Simulation summary

formula; space group; functional; contrast for dense lines and spaces on the mask [%]; mask-induced best-focus difference between two pitches [nm]
TiW3P4; Pm; Meep, on r2SCAN; 96.3; 5.5